Cs1 Na3 Rb2 Sb2 [R-3m, No. 166] by revTPSS → ΔHf -0.40 eV per atom
WRu2Ni [P4/mmm] by r²SCAN → lowest optical-branch frequency at the BZ center (negative for an imaginary mode) 113.8 cm^-1